We ran r2SCAN with semicore states on an In atom (bonded to 5 O at 2.05 to 2.26 Å) in a-In–Ga–Zn–O with cation ratio In:Ga:Zn = 2:3:1 (pristine, quenched model 6) (remark: such values missed their lab check, which had only other elements; a learned potential made the glass; the sign means little, as η is near 1) and found that its ¹¹⁵In nuclear quadrupole coupling constant (C_Q) is 179 MHz.
We ran LAK on r2SCAN geometries on an In atom (bonded to 5 O and 1 H; to 5 O without the defect; 2.00 Å from the defect) at an O vacancy holding two H (charge +2; as one H on metal and a hydroxyl; the missing O was bonded to 2 In and 1 Zn; nearest metals Zn at 1.9 Å, In at 2.0 Å, In at 2.0 Å, In at 3.2 Å and Zn at 3.9 Å) in amorphous In-Zn oxide (In:Zn = 1:2) (remark: such values missed their lab check, which had only other elements; a learned potential made the glass) and found that its ¹¹⁵In nuclear quadrupole coupling constant (C_Q) is 151 MHz.
When an In atom (bonded to 5 O and 1 H; to 6 O without the defect; 1.97 Å from the defect) at an O vacancy with one H 3.7 Å away (charge -1; as H on metal; the missing O was bonded to 4 In; the metals nearest to the vacant site are Ga at 1.7 Å, In at 1.7 Å, In at 1.8 Å, In at 3.2 Å and Zn at 3.6 Å) in a-In–Ga–Zn–O with cation ratio In:Ga:Zn = 4:1:1 is calculated with r2SCAN meta-GGA (remark: such values missed their lab check, which had only other elements; a learned potential made the glass; it may ionize in a larger cell; metals trap two of the electrons, and in HSE06 such forms are almost never as stable as charge +1), the ¹¹⁵In nuclear quadrupole coupling constant (C_Q) is -188 MHz and the quadrupolar asymmetry is 0.71.
We ran HSE06 on r2SCAN geometries on an In atom (with a share of the trapped electrons; neighbours O at 2.17, 2.19, 2.19 and 2.36 Å; nearest metal In at 2.88 Å; 2.01 Å from the defect) at an O vacancy holding one H (charge -1; as H on metal; the missing O was bonded to 3 In; nearest metals In at 1.9 Å, In at 2.0 Å, In at 2.4 Å, In at 3.0 Å and Ga at 3.5 Å) in amorphous In-Ga-Zn oxide (In:Ga:Zn = 3:2:1) (remark: such values missed their lab check, which had only other elements; a learned potential made the glass; metals trap two of the electrons, and in HSE06 such forms are almost never as stable as charge +1) and found that its ¹¹⁵In nuclear quadrupole coupling constant (C_Q) is -254 MHz and its quadrupolar asymmetry is 0.71.
When an In atom (bonded to 5 O at 2.08 to 2.15 Å) in a-In–Ga–Zn–O with cation ratio In:Ga:Zn = 10:1:1 (pristine, quenched model 5) is calculated with r2SCAN with semicore states (remark: such values missed their lab check, which had only other elements; a learned potential made the glass), the ¹¹⁵In nuclear quadrupole coupling constant (C_Q) is 185 MHz.
We ran r2SCAN meta-GGA on an In atom (bonded to 5 O; 3.97 Å from the defect) at interstitial H (charge +1; as a hydroxyl; nearest metals Zn at 2.4 Å, In at 2.5 Å, In at 2.6 Å, In at 2.7 Å and In at 3.0 Å) in a-In–Ga–Zn–O with cation ratio In:Ga:Zn = 5:1:6 (remark: such values missed their lab check, which had only other elements; a learned potential made the glass; the structure isn't a minimum in HSE06; the sign means little, as η is near 1) and found that its ¹¹⁵In nuclear quadrupole coupling constant (C_Q) is 145 MHz and its quadrupolar asymmetry is 0.92.
When an In atom (bonded to 6 O; to 5 O without the defect; 3.18 Å from the defect) at interstitial H (charge -1; as H on metal; nearest metals In at 1.9 Å, In at 1.9 Å, In at 2.4 Å, In at 3.1 Å and In at 3.2 Å) in a-In-Ga-O (cation ratio In:Ga = 3:1) is calculated with HSE06 on r2SCAN geometries (remark: such values missed their lab check, which had only other elements; a learned potential made the glass; usually not the lowest form at this charge), the ¹¹⁵In nuclear quadrupole coupling constant (C_Q) is -277 MHz.
We ran LAK on r2SCAN geometries on an In atom (bonded to 5 O at 2.06 to 2.33 Å) in a-In–Ga–Zn–O with cation ratio In:Ga:Zn = 3:1:1 (pristine, quenched model 5) (remark: such values missed their lab check, which had only other elements; a learned potential made the glass) and found that its ¹¹⁵In nuclear quadrupole coupling constant (C_Q) is -195 MHz.
When an In atom (bonded to 6 O; 2.68 Å from the defect) at interstitial H (charge -1; as a hydroxyl; nearest metals In at 2.6 Å, In at 2.7 Å, In at 2.7 Å, In at 2.9 Å and In at 3.5 Å) in In2O3 in the amorphous phase is calculated with LAK on r2SCAN geometries (remark: such values missed their lab check, which had only other elements; a learned potential made the glass; it may ionize in a larger cell; metals trap two of the electrons, and in HSE06 such forms are almost never as stable as charge +1; includes a lasting rearrangement of the glass), the ¹¹⁵In nuclear quadrupole coupling constant (C_Q) is 242 MHz.
We ran r2SCAN meta-GGA on an In atom (neighbours O at 2.05, 2.16, 2.23 and 2.23 Å; H at 1.87 Å; nearest metal Zn at 3.13 Å; 1.87 Å from the defect) at an O vacancy with one H 3.6 Å away (charge -1; as H on metal; the missing O was bonded to 3 In and 1 Ga; the metals nearest to the vacant site are Zn at 1.5 Å, Ga at 1.6 Å, In at 2.5 Å, Zn at 2.8 Å and Zn at 3.5 Å) in a-In–Ga–Zn–O with cation ratio In:Ga:Zn = 3:1:2 (remark: such values missed their lab check, which had only other elements; a learned potential made the glass; it may ionize in a larger cell; metals trap two of the electrons, and in HSE06 such forms are almost never as stable as charge +1; the sign means little, as η is near 1) and found that its ¹¹⁵In nuclear quadrupole coupling constant (C_Q) is -132 MHz and its quadrupolar asymmetry is 0.93.
When an In atom (bonded to 5 O; 2.67 Å from the defect) at interstitial H (charge +1; as a hydroxyl; nearest metals In at 2.3 Å, In at 2.6 Å, In at 2.7 Å, In at 2.7 Å and Ga at 3.0 Å) in a-In-Ga-O (cation ratio In:Ga = 2:1) is calculated with HSE06 on r2SCAN geometries (remark: such values missed their lab check, which had only other elements; a learned potential made the glass), the ¹¹⁵In nuclear quadrupole coupling constant (C_Q) is 198 MHz.
When an In atom (bonded to 6 O; 3.65 Å from the defect) at interstitial H (charge +1; as a hydroxyl; nearest metals Ga at 2.4 Å, Ga at 2.4 Å, Ga at 3.0 Å, Ga at 3.1 Å and In at 3.4 Å) in a-In-Ga-O (cation ratio In:Ga = 1:2) is calculated with LAK on r2SCAN geometries (remark: such values missed their lab check, which had only other elements; a learned potential made the glass; the sign means little, as η is near 1), the ¹¹⁵In nuclear quadrupole coupling constant (C_Q) is -224 MHz.
When an In atom (bonded to 6 O; 2.71 Å from the defect) at interstitial H (charge +1; as a hydroxyl; nearest metals In at 2.6 Å, In at 2.7 Å, In at 2.7 Å, Zn at 2.8 Å and In at 2.9 Å) in a-In-Zn-O (cation ratio In:Zn = 2:1) is calculated with LAK on r2SCAN geometries (remark: such values missed their lab check, which had only other elements; a learned potential made the glass; includes a lasting rearrangement of the glass), the ¹¹⁵In nuclear quadrupole coupling constant (C_Q) is 97 MHz.
When an In atom (bonded to 5 O at 2.10 to 2.21 Å) in a-In-Zn-O (cation ratio In:Zn = 5:1) (pristine, quenched model 3) is calculated with LAK on r2SCAN geometries (remark: such values missed their lab check, which had only other elements; a learned potential made the glass), the ¹¹⁵In nuclear quadrupole coupling constant (C_Q) is 158 MHz.
We ran LAK on r2SCAN geometries on an In atom (bonded to 4 O at 1.99 to 2.10 Å) in a-In–Ga–Zn–O with cation ratio In:Ga:Zn = 2:1:2 (pristine, quenched model 6) (remark: such values missed their lab check, which had only other elements; a learned potential made the glass; the sign means little, as η is near 1) and found that its ¹¹⁵In nuclear quadrupole coupling constant (C_Q) is -222 MHz.
When an In atom (bonded to 5 O at 2.05 to 2.32 Å) in a-In-Zn-O (cation ratio In:Zn = 1:1) (pristine, quenched model 6) is calculated with r2SCAN with semicore states (remark: such values missed their lab check, which had only other elements; a learned potential made the glass), the ¹¹⁵In nuclear quadrupole coupling constant (C_Q) is 245 MHz.